PBEsol on r2SCAN geometries gives a cobalt substitutional in Ru (space group P63/mmc) an atomic magnetic moment of cobalt of 0.0 μB.
HSE06 on r2SCAN geometries gives Co migration by the vacancy mechanism in NbC (space group Fm-3m) (on Nb's site, paired with a vacancy of Nb) (remark: a hybrid on so coarse a k-mesh is unreliable in a metal) a magnetic moment of Co at the transition state of 1.80 μB.
RPBE on r2SCAN geometries predicts that cobalt diffusion via vacancies in Nb (space group Im-3m) (on the Nb sublattice, in a pair with one Nb vacancy) has a magnetic moment of the cobalt atom in the minimum-energy configuration of 0.12 μB.
r2SCAN predicts that cobalt diffusion via vacancies in Hf (space group P63/mmc) (on the Hf sublattice, in a pair with one Hf vacancy) has a magnetic moment of Co at the transition state of 1.75 μB, a V_rel (saddle point) of -15.8 Å³ and a closest Co-Hf contact in the saddle-point configuration of 2.49 Å.